V4P2N (Pbam)
functional: r²SCAN
hyperbolic bandwidth: 0.00 eV
avg. Im ε_inter for λ from 800 to 2500 nm: 48

NaHoP4O12 (P21/c)
functional: r²SCAN
principal EFG component Vzz at the Na site: 0.76 ×10²¹ V/m²
Na-site field-gradient asymmetry parameter: 0.88
magnitude of the Na quadrupole coupling constant: 1.92 MHz
highest NQR transition frequency for Na: 1.07 MHz

Cr3CoB3 (Cmcm)
functional: r²SCAN
plasma frequency: 1.95 eV
vF,rms: 1.59 ×10⁵ m/s
ρ0λ product: 23.8 ×10⁻¹⁶ Ω m²
minimum plasma frequency: 1.35 eV
maximum Drude plasma frequency: 2.55 eV
resistivity–mean free path product along the best axis: 14.9 ×10⁻¹⁶ Ω m²

Sr2HfVO6 (C2/m)
functional: r2SCAN+U
b-axis hole effective mass: 4.9 m₀
hole effective mass perpendicular to the ab plane: 7.1 m₀

Pb2(HF2)(PF6)F2 (P-1)
functional: r2SCAN+rVV10
magnitude of the H quadrupole coupling constant: 0.061 MHz
highest NQR transition frequency for H: 0.049 MHz

Sc5Bi3S (P63/mcm)
functional: r²SCAN
net spin moment: 0.13 Bohr magnetons per atom

AgGaIBr3 (P1)
functional: HSE
calculated band gap Eg: 3.76 eV

LiAc3Co2O9 (P-3m1)
functional: HSE
calculated minimum vertical gap between the valence and conduction bands: 2.58 eV
calculated band gap including spin-orbit coupling: 2.11 eV

TmCd2SbO6 (R3)
functional: r2SCAN shifted to the HSE06 gap
remark: 4f levels left out
photon energy at which the direct absorption coefficient reaches 1 μm⁻¹: 4.11 eV
calculated blueshift of the absorption onset from the bandgap: 0.64 eV
photon energy at which the direct absorption coefficient reaches 10 μm⁻¹: 4.68 eV
coefficient of direct absorption for 589 nm light: 0.00 per μm
ideal solar cell efficiency η (thickness L = 0.5 μm, direct absorption): 0.1 %

LaPdPt2Al2 (P-3m1)
functional: r²SCAN
volume-normalised absorption cross-section of a small spherical particle in water over 400–700 nm: 23 μm²/μm³
volume-normalised absorption cross-section of a small spherical particle in water over 700–1350 nm: 4.3 μm²/μm³

TlNpS2F (P21/m)
functional: r2SCAN+rVV10 shifted to the HSE06 gap
real part of the refractive index for E ∥ a at 589 nm: 2.27
RI (λ = 589 nm, ⊥ ab plane): 2.74
refractive index along the b axis at 589 nm: 2.85

CaMg4In2 (P42/mnm)
functional: r²SCAN
plasma frequency: 3.50 eV
vF,rms: 5.73 ×10⁵ m/s
ρ0λ product: 24.4 ×10⁻¹⁶ Ω m²
minimum plasma frequency: 3.35 eV
maximum Drude plasma frequency: 3.80 eV
resistivity–mean free path product along the best axis: 21.9 ×10⁻¹⁶ Ω m²

Tl2AuBr4 (P4/mmm)
functional: r2SCAN+rVV10 shifted to the HSE06 gap
refractive index n (λ → ∞): 2.52
electronic dielectric constant: 6.37
refractive index n (λ = 589 nm): 1.82
long-wavelength birefringence: 0.713
optical birefringence at 589 nm: 0.387
photon energy at which the direct absorption coefficient reaches 1 μm⁻¹: 1.41 eV

SrLaCuRuO6 (Pc)
functional: HSE
calculated minimum vertical gap between the valence and conduction bands: 2.42 eV

Ti3IrTe8 (R-3m)
functional: r2SCAN+rVV10
elastic constant C11: 75.6 GPa
elastic constant C12: 22.8 GPa
elastic constant C13: 12.6 GPa
elastic constant C33: 37.6 GPa
elastic constant C44: 9.6 GPa
elastic constant C14: 0.3 GPa

Ag4HgSi2S7 (Cc)
functional: r²SCAN
b-axis hole effective mass: 0.72 m₀
hole band mass in a direction inclined at 7° to [001]: 1.2 m₀
m* of holes at 7° from the normal to (100): 9.0 m₀